| crystal | space group | functional | formation energy per atom [eV atom⁻¹] | measured |
|---|---|---|---|---|
| half-Heusler YPdSb | F-43m | r2SCAN | -1.24 | - |
| tin | I4/mmm | r2SCAN+rVV10 | 0.12 | Sn (gray, Fd-3m): formation enthalpy = -0.5 kcal/mol (298 K) |
| C2 Hf6 N6 Ti3 | P-31m | r2SCAN | -1.60 | - |
| Zn6Be21GeTe28 | R3 | r2SCAN | -0.43 | - |
| Al3 O6 Rh1 | R3 | r2SCAN | -2.66 | - |
| Al8 Mg1 Ti7 | I4/mmm | r2SCAN | -0.39 | - |
| S1 Te1 W1 | Cm | r2SCAN+rVV10 | -0.47 | - |
| B8 Hf3 Hg2 N1 Pb1 Sc3 | P3m1 | r2SCAN | -0.92 | - |